Simulation summary

At the HSE06 + transition-state theory with r²SCAN prefactors level, oxygen vacancy in low-density amorphous InGaZnO4 (5.24 g/cm³) (number of atoms: 168, sample index: 7) (remark: a learned potential made the glass; not checked against measurements; corrected for the glass's own relaxation; a lower path may be missing) shows a lg(D / cm² s⁻¹) at 100 °C for q = +2 of -19.6, a lg(D / cm² s⁻¹) at 200 °C for q = +2 of -15.4, a lg(D / cm² s⁻¹) at 300 °C for q = +2 of -12.8 and a lg(D / cm² s⁻¹) at 400 °C for q = +2 of -10.9.

At the r²SCAN + transition-state theory level, a-In-Ga-Zn-O (In:Ga:Zn = 1:3:2) containing an H_i defect (number of atoms: 168, sample index: 7) (remark: a learned potential made the glass; the activation energy is too high, to judge by measurements) shows a lg(D / cm² s⁻¹) at 100 °C for q = +1 of -16.0, a lg(D / cm² s⁻¹) at 200 °C for q = +1 of -13.0, a lg(D / cm² s⁻¹) at 300 °C for q = +1 of -11.0 and a lg(D / cm² s⁻¹) at 400 °C for q = +1 of -9.7.

At the HSE06 + transition-state theory with r²SCAN prefactors level, oxygen vacancy in amorphous In–Zn–O (In:Zn = 5:1) (number of atoms: 174, sample index: 2) (remark: a learned potential made the glass; not checked against measurements) shows a lg(D / cm² s⁻¹) at 100 °C for q = +2 of -15.2, a lg(D / cm² s⁻¹) at 200 °C for q = +2 of -12.6, a lg(D / cm² s⁻¹) at 300 °C for q = +2 of -10.9 and a lg(D / cm² s⁻¹) at 400 °C for q = +2 of -9.8.

At the HSE06 (relaxed in HSE06) + transition-state theory with r²SCAN prefactors level, a-Ga2O3 with interstitial H (number of atoms: 180, sample index: 3) (remark: a learned potential made the glass; the activation energy is too high, to judge by measurements) shows a log D (base 10, D in cm²/s) at 100 °C with E_F pinned at the CBM and trapping in the -1 charge state of -18.1, a log D (base 10, D in cm²/s) at 200 °C with E_F pinned at the CBM and trapping in the -1 charge state of -14.6, a log D (base 10, D in cm²/s) at 300 °C with E_F pinned at the CBM and trapping in the -1 charge state of -12.3 and a log D (base 10, D in cm²/s) at 400 °C with E_F pinned at the CBM and trapping in the -1 charge state of -10.7.

At the HISS + transition-state theory with r²SCAN prefactors level, oxygen vacancy in amorphous In–Ga–O (In:Ga = 1:2) (number of atoms: 180, sample index: 8) (remark: a learned potential made the glass; not checked against measurements; corrected for the glass's own relaxation; a lower path may be missing) shows a lg(D / cm² s⁻¹) at 100 °C for q = +2 of -29.6, a lg(D / cm² s⁻¹) at 200 °C for q = +2 of -23.5, a lg(D / cm² s⁻¹) at 300 °C for q = +2 of -19.6 and a lg(D / cm² s⁻¹) at 400 °C for q = +2 of -16.8.

At the DD-PBE0 + transition-state theory with r²SCAN prefactors level, oxygen vacancy in amorphous In–Zn–O (In:Zn = 1:2) (number of atoms: 156, sample index: 6) (remark: a learned potential made the glass; not checked against measurements; the highest saddle's energy is only estimated) shows a lg(D / cm² s⁻¹) at 100 °C for q = +2 of -17.7, a lg(D / cm² s⁻¹) at 200 °C for q = +2 of -14.0, a lg(D / cm² s⁻¹) at 300 °C for q = +2 of -11.7 and a lg(D / cm² s⁻¹) at 400 °C for q = +2 of -10.2.

According to HSE06 (relaxed in HSE06) + transition-state theory with r²SCAN prefactors, oxygen vacancy in amorphous Ga–Zn–O (Ga:Zn = 5:1) (number of atoms: 174, sample index: 4) (remark: a learned potential made the glass; not checked against measurements) has a log D (base 10, D in cm²/s) at 100 °C with E_F pinned at the CBM and trapping in the 0 charge state of -38.5, a log D (base 10, D in cm²/s) at 200 °C with E_F pinned at the CBM and trapping in the 0 charge state of -30.3, a log D (base 10, D in cm²/s) at 300 °C with E_F pinned at the CBM and trapping in the 0 charge state of -24.9 and a log D (base 10, D in cm²/s) at 400 °C with E_F pinned at the CBM and trapping in the 0 charge state of -21.2.

At the HSE06 (relaxed in HSE06) + transition-state theory with r²SCAN prefactors level, oxygen vacancy in amorphous Ga–Zn–O (Ga:Zn = 2:1) (sample-averaged value) (remark: a learned potential made the glass; not checked against measurements) shows a lg(D / cm² s⁻¹) at 100 °C for q = +2 of -22.6, a lg(D / cm² s⁻¹) at 200 °C for q = +2 of -18.1, a lg(D / cm² s⁻¹) at 300 °C for q = +2 of -15.2 and a lg(D / cm² s⁻¹) at 400 °C for q = +2 of -13.1.

According to HISS + transition-state theory with r²SCAN prefactors, V_O defect in amorphous In-Ga-Zn oxide, In/Ga/Zn = 1/4/1 (number of atoms: 174, sample index: 2) (remark: a learned potential made the glass; not checked against measurements) has a lg(D / cm² s⁻¹) at 100 °C for q = +2 of -21.6, a lg(D / cm² s⁻¹) at 200 °C for q = +2 of -17.4, a lg(D / cm² s⁻¹) at 300 °C for q = +2 of -14.6 and a lg(D / cm² s⁻¹) at 400 °C for q = +2 of -12.6.

At the HISS + transition-state theory with r²SCAN prefactors level, interstitial H in amorphous In-Ga-Zn oxide (In:Ga:Zn = 4:1:1) (174-atom sample no. 6) (remark: a learned potential made the glass; the activation energy is too high, to judge by measurements; the highest saddle's energy is only estimated) shows a lg(D / cm² s⁻¹) at 100 °C for q = +1 of -26.5, a lg(D / cm² s⁻¹) at 200 °C for q = +1 of -20.9, a lg(D / cm² s⁻¹) at 300 °C for q = +1 of -17.2 and a lg(D / cm² s⁻¹) at 400 °C for q = +1 of -14.6.

At the r²SCAN + transition-state theory level, V_O defect in amorphous In-Ga-Zn oxide, In/Ga/Zn = 10/1/1 (number of atoms: 177, sample index: 7) (remark: a learned potential made the glass; not checked against measurements; the highest saddle's energy is only estimated; corrected for the glass's own relaxation) shows a log D (base 10, D in cm²/s) at 300 °C with E_F pinned at the CBM and trapping in the 0 charge state of -12.4 and a log D (base 10, D in cm²/s) at 400 °C with E_F pinned at the CBM and trapping in the 0 charge state of -10.9.